Calculated properties

an As vacancy near the interface of pseudomorphic In0.5Al0.5As on In0.5Ga0.5As(001), 0.7 Å into the In0.5Ga0.5As from interface 1, at a site bonded to 1 Al + 1 Ga + 2 In | HISS (remark: one site in one model; the defect moves or rebonds away from this site; not converged with the cell's size; the same calculation in HSE06 missed its lab check) | effective correlation energy U (charge -2) -0.17 eV
RuAl [Pm-3m], free-standing 1.83 nm diameter [110] nanowire, 84 atoms per repeat, as Al42Ru42, 300 K, current along the wire | PBEsol on rescaled r2SCAN geometries (remark: not checked against measurements; functionals differ widely on its moments; the k-mesh may miscount a channel) | ballistic conductance 16.2 G₀ | ballistic conductance per cross-sectional area 0.476 ×10¹⁵ S/m² | ratio to the bulk's ballistic conductance per area 0.347 | ratio to the bulk's conductivity (at the same constant relaxation time) 0.112 | share of the ballistic conductance in the better-conducting spin channel 50 %